GGA-PBEsol gives the bcc Mo Σ3 (111)[1-10] symmetric tilt GB with S at the boundary (1.45 solute atoms/nm²) (remark: the same calculation in r2SCAN missed its lab check) a segregation energy from its most stable site in bulk Mo (negative if bound) (most stable site) of -2.00 eV.